- α-Al₂O₃, Re dopant on an Al site (Re_Al), charge +2, spin 1, about C1 symmetry, nucleus: O with 3 Al at 1.88 to 2.05 Å and 1 Re at 1.95 Å, 1.95 Å from the atom with the most spin: DFT-HSE06 ¹⁷O principal hyperfine coupling constant (smallest in magnitude) -7.00 MHz, principal component of A(¹⁷O) with the second-largest magnitude 7.42 MHz, largest-magnitude principal value of the ¹⁷O hyperfine tensor -10.1 MHz, core-polarization contribution to the ¹⁷O isotropic hyperfine coupling constant 6.78 MHz
- monoclinic HfO2 (P21/c), S on O's site next to S on O's site, charge +1, spin 1/2, on the O site with 3 Hf at a mean 2.08 Å and the O site with 3 Hf at a mean 2.08 Å, about C1 symmetry, nucleus: O with 4 Hf at 2.08 to 2.27 Å, 6.97 Å from the atom with the most spin: DFT-HSE06 (remark: this charge is never the stable one) ¹⁷O principal hyperfine coupling constant (smallest in magnitude) -4.64 MHz, principal component of A(¹⁷O) with the second-largest magnitude -4.69 MHz, largest-magnitude principal value of the ¹⁷O hyperfine tensor -9.24 MHz, core-polarization contribution to the ¹⁷O isotropic hyperfine coupling constant 1.14 MHz